Computed values

formula & symmetry & theory & shortest Ge–X distance (X in the first shell) [Å] & d_max from Ge to its first coordination shell [Å] \\
\hline
Si4Ge3Sn & Cm & GGA-PBEsol & 2.365 & 2.597 \\
Sn2Ge3S2Te3 & Cm & HSE & 2.444 & 3.317 \\